DFT results

CuAgO in No. 67, +2.4% strain applied along the [001] axis by PBE (remark: doubtful) -> uniaxial stress, positive in tension 0.265 GPa
AlFeLa₂O₆ in No. 148, -1.2% strain applied along the [11̄00] axis by PBEsol -> uniaxial stress, positive in tension 1.580 GPa
CuLi₄AsF₃ in No. 191, +0.75% strain applied along the [0001] axis by PBEsol (remark: doubtful) -> uniaxial stress, positive in tension 0.690 GPa
PdPb4 in Ccce, -0.5% uniaxial strain along [010] by PBEsol -> uniaxial stress, positive in tension -0.126 GPa